First-principles data

According to HSE06, a substitutional Ti impurity at the Ta site (Ti_Ta) (12-fold site) in tantalum boride Ta3B2 (P4/mbm) (1/18 substitution) (remark: doubtful: it includes the strain energy of another functional's geometry) has a substitution energy of 0.03 eV.
At the LDA level, Sb substituting for Se (site 5 of 6) in TaW3S2Se6 (Pm) (1 in 12) (remark: doubtful: it includes the strain energy of another functional's geometry) shows a substitution energy of 2.05 eV.
According to mBEEF, a substitutional Se impurity at the S site (Se_S) (4-fold site) in ruthenium cobalt sulfide RuCo8S8 (I4/mmm) (1/16 substitution) (remark: doubtful: it includes the strain energy of another functional's geometry) has a substitution energy of 0.62 eV.
According to LDA, a substitutional Br impurity at the I site (Br_I) (next to 3 Mg) in magnesium vanadium iodide Mg2VI6 (P-1) (1/24 substitution) (remark: doubtful: it includes the strain energy of another functional's geometry) has a substitution energy of -0.50 eV.
According to MS0, a substitutional Ni impurity at the Cr site (Ni_Cr) in Cr2Rh intermetallic (Fd-3m) (1/16 substitution) has a substitution energy of 0.42 eV.
At the MS-B86bl level, a substitutional Ni impurity at the Cu site (Ni_Cu) in barium copper silicide BaCu2Si (R-3m) (1/16 substitution) (remark: doubtful: it includes the strain energy of another functional's geometry) shows a substitution energy of -0.32 eV.
According to PBEsol, a substitutional N impurity at the P site (N_P) in B4PAs2Sb (Pmm2) (1/8 substitution) has a substitution energy of 2.12 eV.
At the PET-MAD-S 1.6 (machine-learned potential) level, a substitutional As impurity at the Si site (As_Si) (site 3 of 3) in scandium cobalt platinum silicide Sc2CoPt3Si4 (P-4m2) (1/16 substitution) shows a substitution energy of 0.52 eV.
At the PBEsol level, a substitutional La impurity at the Sr site (La_Sr) in Sr2Pt3NiAl4 intermetallic (C222) (1/6 substitution) shows a substitution energy of -0.60 eV.
At the PBEsol level, a substitutional Al impurity at the Pd site (Al_Pd) (4-fold site) in Pd2Si (palladium silicide) (P31m) (1/18 substitution) (remark: doubtful) shows a substitution energy of 1.25 eV.
According to HSE06, a substitutional As impurity at the Sb site (As_Sb) (site 1 of 3) in ordered InP0.625Sb0.375 (Pm) (1/6 substitution) (remark: doubtful: it includes the strain energy of another functional's geometry) has a substitution energy of -0.57 eV.
According to r2SCAN+rVV10+SOC, a substitutional S impurity at the Se site (S_Se) (3-fold site) in indium zirconium selenide In2ZrSe3 (P21/m) (1/12 substitution) has a substitution energy of -0.44 eV.
At the r²SCAN level, a substitutional Ni impurity at the Fe site (Ni_Fe) in Sc2FePt intermetallic (Fm-3m) (1/8 substitution) (remark: doubtful) shows a substitution energy of -2.44 eV.
At the vdW-DF2 level, a substitutional Bi impurity at the W site (Bi_W) in chromium titanium tungsten carbide Cr2Ti2WC5 (R-3m) (1/4 substitution) (remark: doubtful: it includes the strain energy of another functional's geometry) shows a substitution energy of 7.63 eV.
At the MACE-MPA-0 (machine-learned potential) level, a substitutional Y impurity at the Ir site (Y_Ir) in L10 NbIr (1/16 substitution) shows a substitution energy of 2.82 eV.
At the PET-OMat-S (machine-learned potential) level, a substitutional P impurity at the Cu site (P_Cu) (site 2 of 2) in Cu2ZnGeTe4 (I-4) (1/8 substitution) shows a substitution energy of 2.14 eV.
According to r2SCAN+rVV10, a substitutional In impurity at the Ge site (In_Ge) (site 4 of 5) in SnGe5Te6 (Cm) (1/15 substitution) (remark: doubtful: it includes the strain energy of another functional's geometry) has a substitution energy of -0.41 eV.
According to r2SCAN+rVV10, a substitutional Bi impurity at the Sb site (Bi_Sb) (3-fold site) in YSb4Te7 (P-3m1) (1/12 substitution) (remark: doubtful: it includes the strain energy of another functional's geometry) has a substitution energy of -0.32 eV.
At the r2SCAN+SOC level, Pt substituting for Pd in Sr2Pd (I4/mmm) (1 in 9) (remark: doubtful: it includes the strain energy of another functional's geometry) shows a substitution energy of -0.59 eV.
According to PBEsol, a substitutional Mg impurity at the Co site (Mg_Co) in inverse Heusler Fe2CoGe (1/8 substitution) has a substitution energy of 1.44 eV.
According to r2SCAN+SOC, a substitutional Zr impurity at the Ca site (Zr_Ca) in Ca2PtAu intermetallic (Fm-3m) (1/16 substitution) (remark: doubtful: it includes the strain energy of another functional's geometry) has a substitution energy of -0.06 eV.
At the HSE06 level, a substitutional Lu impurity at the La site (Lu_La) in lanthanum iridium copper phosphide La2Ir4CuP3 (P-4m2) (1/6 substitution) shows a substitution energy of 0.30 eV.
At the mBEEF level, a substitutional Tl impurity at the Ga site (Tl_Ga) (4-fold site) in Sr2Ni4Ga3Sn intermetallic (C222) (1/9 substitution) (remark: doubtful: it includes the strain energy of another functional's geometry) shows a substitution energy of 0.75 eV.
According to r2SCAN+D4, S substituting for I (site 2 of 2) in Na5BrI4 (I4/mmm) (1 in 12) (remark: doubtful: it includes the strain energy of another functional's geometry) has a substitution energy of 2.53 eV.
According to HSE06, Hg substituting for Ga (next to 2 Ca, 8 Ga and 2 Ir) in CaIrGa4 (Pmma) (1 in 16) has a substitution energy of 0.64 eV.
At the rVV10 level, P substituting for Te (site 1 of 3) in Mo4Se5Te3 (P1) (1 in 6) (remark: doubtful: it relaxed to a cell whose proportions differ from the given one's by over 8%) shows a substitution energy of 0.36 eV.
According to PET-MAD-S 1.6 (machine-learned potential), Cl substituting for Se in Hf4SnC2Se (P-6m2) (1 in 4) has a substitution energy of 0.58 eV.
At the r²SCAN level, a substitutional W impurity at the Ta site (W_Ta) (16-fold site) in Ta3Nb3Co7 intermetallic (R3m) (1/12 substitution) shows a substitution energy of 0.62 eV.
At the HSE06 level, a substitutional Ni impurity at the Cu site (Ni_Cu) in AgCu4Bi intermetallic (F-43m) (1/16 substitution) shows a substitution energy of 0.35 eV.
At the SevenNet-l3i5 (machine-learned potential) level, a substitutional Pb impurity at the Ga site (Pb_Ga) in gallium tin antimonide GaSn2Sb (I-42d) (1/8 substitution) shows a substitution energy of 0.53 eV.
According to LDA, a substitutional Bi impurity at the Te site (Bi_Te) (next to 5 Pb and 1 Sn) in lead tin telluride Pb6SnTe7 (R-3) (1/14 substitution) (remark: doubtful: the cells may differ in a second way, such as a distortion that only some of them made, so their differences needn't come from the stated change) has a substitution energy of 1.00 eV.
According to LDA, a substitutional Cd impurity at the Bi site (Cd_Bi) (site 2 of 2) in GeBi4Te7 (P-3m1) (1/12 substitution) (remark: doubtful: it includes the strain energy of another functional's geometry) has a substitution energy of 0.44 eV.